compound & functional & d$_{min}$(adatom–Rh) at the saddle point of the lowest-energy hopping path [Å] & h$_{TS}$ of the easiest hop (zero at the clean surface's outermost atom) [Å] & Bader partial charge at the lowest-barrier hop's transition state [e] & Hirshfeld spin moment (absolute value) of the diffusing adatom at the top of the lowest hopping barrier [μB] \\
\hline
isolated F adatom on Rh(110) & PBEsol & 1.92 & 1.91 & -0.58 & 0.00 \\